CaBiS2Cl (space group C2/m); WC; electron effective mass 0.35 m_e
CdHgZn2Se4 (space group Cm), +1% uniaxial strain along [100]; HSE06; calculated smallest direct gap 1.262 eV; energy relative to the unstrained cell 0.472 meV/atom; uniaxial stress, positive in tension 0.584 GPa
hexagonal Sb2Te (space group P-3m1), +1.5% biaxial strain in the (10-10) plane; rVV10; lowest optical phonon at the zone centre (negative if imaginary) 22.85 cm⁻¹
bismuth tellurobromide (BiTeBr) (space group P6<sub>3</sub>mc); HSE06+D3(BJ); calculated band gap 1.7 eV [experiment: BiTeBr (P3m1): band gap 0.54 eV]
Zn<sub>4</sub>SSe<sub>2</sub>Te (space group Pmm2); TASK; electron effective mass 0.19 m_e
zinc monoarsenide (ZnAs) (space group P-1); PET-OMat-S (machine-learned potential); formation energy -0.1 eV/atom
germanium telluride (GeTe) (space group Pnma); rVV10; formation energy -0.1 eV/atom [experiment: GeTe (R3m): formation enthalpy -7.8 kcal/mol (298 K)]
Ta<sub>2</sub>Mn (space group I4/mcm); HSE06; bulk modulus 142 GPa
NbMo<sub>5</sub> (space group Cmmm); PBEsol; bulk modulus 263 GPa
Hf<sub>2</sub>PtSe<sub>3</sub>Te<sub>3</sub> (space group Cm), uniaxial [010] strain of -3%, laterally clamped; r²SCAN+D3(BJ); calculated band gap 0.3 eV
Al<sub>4</sub>SeS<sub>5</sub> (space group Cm); rVV10; bulk modulus 43 GPa
Mg6PbO8 (space group Fm-3m); PBEsol+D3(BJ); formation energy -2.4 eV/atom